Formula; Space group; Case; Functional; Result
MnO3Rb3; P21/c; -; r2SCAN+U; bulk modulus 38 GPa
NiPd2Te2; Ibam; -; HSE06; calculated band gap 0.00 eV
Br8CsCu2Ni; C2/m; -; HSE06; calculated gap of one spin 3.17 eV
Mg3GeTe4; I-42m; -; r2SCAN+rVV10; "energy above hull 115 meV/atom; cohesive energy 3.11 eV/atom; density 3.96 g/cm³; formation energy with spin-orbit coupling -0.666 eV/atom"
Ag2FeMn2O12P3; C2; -; r2SCAN+U; mean electron effective mass 26.00 electron masses
La3Zn2; I4/mmm; -; r2SCAN; states at the Fermi level 0.88 per eV per atom
VPt9Zn2; P4/mmm; -; r2SCAN; largest spin moment within a sphere 1.12 μB
Ba4GeN4; P-1; -; r2SCAN; "nearest neighbours (Ge–N) 1.91 Å; nearest neighbours (Ba–N) 2.58 Å"
Cr2H12Ra3; P-3m1; -; r2SCAN; net magnetic moment 0.00 μB per atom
MgIn3Ga; P-1; -; r2SCAN; "mean Bader basin volume (Mg) 8.0 Å³; mean Bader basin volume (In) 28.1 Å³; mean Bader basin volume (Ga) 24.7 Å³"
Tl3BiSe4; R-3m; -; r2SCAN+rVV10; calculated band gap with spin-orbit coupling 0.06 eV
MoNb4Se10; R3m; -; r2SCAN+rVV10; "mean Bader basin volume (Nb) 13.8 Å³; mean Bader basin volume (Mo) 14.5 Å³; mean Bader basin volume (Se) 26.1 Å³"
Ag3In2Sr2; Cmcm; -; r2SCAN; states at the Fermi level 0.40 per eV per atom
CeF8Li2Mo; P-1; -; r2SCAN+U; "quadrupole coupling size (Mo) 2.83 MHz; highest NQR line (Mo) 0.754 MHz"
Mn2VI6; C2/m; -; HSE06; "sizes of the largest moments within atomic spheres (Mn) 4.63 μB; sizes of the largest moments within atomic spheres (V) 2.71 μB"
Au6MgZn12; R-3; -; r2SCAN; formation energy -0.19 eV per atom
EuKO4V; Cmcm; -; r2SCAN; "energy above hull 42 meV/atom; cohesive energy 5.56 eV/atom; density 4.53 g/cm³"
EuAl2As2O7; R32; 151Eu Mössbauer spectrum; r2SCAN; "isomer shift against EuF3 (Eu) -14.6 mm/s; quadrupole coupling (Eu) -7.60 mm/s; field gradient Vzz (Eu) -6.05 ×10²¹ V/m²; field gradient's asymmetry (Eu) 0.00"
TiCr4Al; F-43m; -; r2SCAN; "mean Bader basin volume (Ti) 10.3 Å³; mean Bader basin volume (Cr) 14.2 Å³; mean Bader basin volume (Al) 10.4 Å³"
Ga5NiU; P4/mmm; -; r2SCAN; mean interband ε2 from 800 to 2500 nm 36
Ca3Au8Sn; R3m; -; r2SCAN; "mean Bader basin volume (Ca) 13.9 Å³; mean Bader basin volume (Au) 23.0 Å³; mean Bader basin volume (Sn) 26.1 Å³"
Ge2O8TaY; I-4m2; -; HSE06; "calculated least direct gap 5.65 eV; calculated band gap with spin-orbit coupling 5.34 eV; calculated least direct gap with spin-orbit coupling 5.56 eV"
AgAl3As2Te2; P-4m2; -; r2SCAN+rVV10; "shear modulus 24.9 GPa; Young's modulus 65.8 GPa; Poisson ratio 0.32; density 4.69 g/cm³; hydrostatic bulk modulus 62.0 GPa; universal anisotropy index 0.43"
NiO12Pu3Tl2; C2/m; -; r2SCAN; mean electron effective mass 3.50 electron masses